hexagonal N6Ta5 (P63/mcm), In incorporated on the Ta sublattice (In_{Ta}), lowest-energy inequivalent site
functional: RPBE on r2SCAN geometries
remark: not checked against measurements
defect formation energy of dissolved In, chemical potentials fixed by bulk In and bulk Ta: 3.45 eV

orthorhombic Si2Zr (Cmcm), Y incorporated on the Zr sublattice (Y_{Zr})
functional: PBEsol on r2SCAN geometries
remark: not checked against measurements
defect formation energy of dissolved Y, chemical potentials fixed by bulk Y and bulk Zr: 0.51 eV

interstitial Ni atom in normal-density a-SiO2 generated by bond switching, q = -1 e, Fermi level in mid-gap, arithmetic mean over the global-minimum sites of the cells
functional: r2SCAN+rVV10 on r2SCAN geometries
remark: not checked against measurements; the glass is a bond-switching model
heat of solution relative to bulk Ni: 4.74 eV
solution energy relative to an isolated Ni atom: -0.11 eV

cubic RuTi (Pm-3m), Mn incorporated on the Ru sublattice (Mn_{Ru}), element-rich limits at μi = μi(pure element) or where a vacancy formation energy reaches zero, other compounds neglected
functional: PBEsol on r2SCAN geometries
remark: not checked against measurements
Mn impurity formation energy in the Ru-rich limit, referenced to bulk Mn: 0.64 eV
Mn impurity formation energy in the Ti-rich limit, referenced to bulk Mn: -0.87 eV

extra Au atom in organosilicate glass (SiCOH) whose bridges are one-quarter CH2, q = -1 e, Fermi level in mid-gap, arithmetic mean over the global-minimum sites of the cells
functional: PBEsol on r2SCAN geometries
remark: not checked against measurements; the glass is a bond-switching model
heat of solution relative to bulk Au: 2.64 eV
solution energy relative to an isolated Au atom: -1.10 eV

cubic AlRh (Pm-3m), Sb incorporated on the Rh sublattice (Sb_{Rh}), element-rich limits at μi = μi(pure element) or where a vacancy formation energy reaches zero, other compounds neglected
functional: DFT (r2SCAN)
remark: not checked against measurements; may not be converged with the cell's size
Sb impurity formation energy in the Rh-rich limit, referenced to bulk Sb: 5.51 eV
Sb impurity formation energy in the Al-rich limit, referenced to bulk Sb: 3.73 eV

tetragonal Ta (P42/mnm), substitutional Zn atom (Zn_{Ta}), lowest-energy inequivalent site
functional: optB86b-vdW on r2SCAN geometries
remark: not checked against measurements
dissolution energy of Zn, referenced to bulk Zn: -0.02 eV

tetragonal NTi2 (P42/mnm), Sc incorporated on the Ti sublattice (Sc_{Ti})
functional: PBEsol on r2SCAN geometries
remark: not checked against measurements
defect formation energy of dissolved Sc, chemical potentials fixed by bulk Sc and bulk Ti: 0.50 eV